crystal  space group  system  theory  remark  result
ZrHf5  P-6m2  (11-20) facet, 9.5 Å film  vdW-DF-cx  doubtful  density of states within about 0.2 eV of the Fermi level 0.756 states/eV per atom
rock-salt PbTe  -  (001) facet, 19.3 Å film  PBE  doubtful: it includes the strain energy of another functional's geometry  surface energy 0.1 J/m2
InYN2  R-3m  neutral nitrogen vacancy (V(N)), 28-atom cell  PBEsol  doubtful  net spin moment of the cell 0.258 μB; largest spin moment on one atom 0.017 μB
BeZn2S2Te  Imm2  (010) surface, 5.9 Å film  PBE+D3(BJ)  doubtful: it includes the strain energy of another functional's geometry  surface energy 0.7 J/m2
ordered Sn1.5Si7.5Ge8Sb  Cm  middle pair  PBEsol  doubtful: it includes the strain energy of another functional's geometry  interaction energy of the pair (negative for attraction) -0.014 eV
ordered Hf0.25Zr0.5Ti0.25O2  I-4  neutral hafnium-on-zirconium antisite (Hf(Zr)) (4-fold site), 24-atom cell  HSE06  -  calculated widest gap near the Fermi level 5.066 eV; calculated gap between filled and empty levels 5.066 eV
t-HfO2  -  (100) facet, 10.8 Å film  PBE  -  surface energy 1.0 J/m2
Na3OCl  Pm-3m  Se substituting for Cl, 1 in 8  PW91  -  net spin moment of the cell 0.998 μB; largest spin moment on one atom 0.144 μB
HgS  P63mc  (10-10) facet, 3.6 Å film  CHGNet 0.3.0+D3(BJ) (machine-learned potential)  -  surface energy 0.3 J/m2
SnHfO4  Cmmm  neutral tin vacancy (V(Sn)), under -0.75% of biaxial strain in the (001) plane ({001} on the underlying tetragonal axes), 24-atom cell  PBEsol  -  calculated widest gap near the Fermi level 2.719 eV; calculated gap between filled and empty levels 2.719 eV
β-AlGaO3  -  (100) facet, 17.9 Å film  r2SCAN  -  ionization energy 7.4 eV
TlMoCs2F6  Fm-3m  (110) facet, 10.1 Å film  PBE  -  largest spin moment on one atom 1.680 μB
CuW  P4/mmm  (110) facet, 3.7 Å film  PBEsol  -  work function 4.4 eV
AlGaInN3  P21  -  PBE  -  calculated smallest direct gap 1.879 eV
Ti4CN3  Pm-3m  -  PBEsol  -  density of states within about 0.4 eV of the Fermi level 0.373 states/eV per atom
CuAgCo  P3m1  -  optB86b-vdW  not the ground state; doubtful: it includes the strain energy of another functional's geometry  energy of formation 0.3 eV/atom